Task: estimate the PBEsol result for trigonal Ge5Si7 in P3m1 (remark: without LO-TO splitting).
Answer: highest Γ-point phonon frequency 482 cm-1

Q: What does r²SCAN+D3(BJ) give for orthorhombic P in Amm2 (+2% biaxial strain in the (001) plane)?
A: The ΔE vs. the undeformed cell is 5.909 meV atom⁻¹ and the average in-plane stress (tensile positive) is 2.229 GPa.

Q: What does PBEsol give for tetragonal AgCl7Cs2 in I4/mmm (remark: doubtful)?
A: The average ε∞ is 5.898 and the static refractive index n(0) averaged over directions is 2.429.

Q: What does r2SCAN give for orthorhombic C3Ge3Si2 in Fmm2?
A: The atomic volume is 13.4 Å³/atom.

Q: What does PET-OMAD-S+D3(BJ) (machine-learned potential) give for tetragonal As4GeSiZn2 in I-4 (remark: without LO-TO splitting)?
A: The highest Γ-point phonon frequency is 392 cm-1.

Q: What does PET-OMAD-S (machine-learned potential) give for Ba4MgSe5 in R-3m (remark: without LO-TO splitting)?
A: The highest Γ-point phonon frequency is 237 cm-1.

Q: What does B3PW91 give for tetragonal AsLuO4 in I41/amd?
A: The theoretical energy gap is 6.04 eV.

Q: What does AM05 give for tetragonal Nb2Pt in I4/mcm?
A: The lowest zone-center optical phonon frequency (negative if imaginary) is 88.72 cm-1.

Task: estimate the r2SCAN result for trigonal AlGaN3Sc in P3m1 (-0.5% uniaxial strain along [1-100]).
Answer: lowest zone-center optical phonon frequency (negative if imaginary) 138.6 cm-1, direction-averaged lattice contribution to the thermal conductivity at room temperature 11.19 W/(m·K), lattice thermal conductivity κ⊥ (normal to c) at room temperature 12.37 W/(m·K), lattice thermal conductivity in the c direction at room temperature 8.847 W/(m·K) and isotopically pure lattice thermal conductivity κ_pure at room temperature, averaged over x, y and z 11.23 W/(m·K)

Task: estimate the AM05 result for TiAgAl in Immm.
Answer: atomic volume 16.1 Å³/atom

Q: What does BLYP give for monoclinic Ga2In2PSb3 in Cm (at 3 GPa)?
A: The atomic volume is 30.8 Å³/atom.

Q: What does WC give for tetragonal AlCCo2Fe in P4/mmm (+2% biaxial strain in the (100) plane)?
A: The total magnetic moment per atom is 0.22 μ_B/atom.

Task: estimate the LDA result for trigonal Co2Ga2Ge in P-3m1.
Answer: theoretical energy gap 0.00 eV

Task: estimate the HSE06 result for monoclinic BaSn2SrTe4 in P2/m.
Answer: theoretical energy gap 1.69 eV

Q: What does PBEsol give for rhombohedral N2ScV in R-3m?
A: The elastic Debye temperature θD is 926.5 K.

Task: estimate the PBEsol+DMFT result for Nb2Ni in Fmmm.
Answer: largest long-lived d-shell local moment in the paramagnetic state 0.110 Bohr magnetons, largest unscreened (instantaneous) d-shell local moment 1.741 Bohr magnetons and quasiparticle mass enhancement factor m*/mb 1.204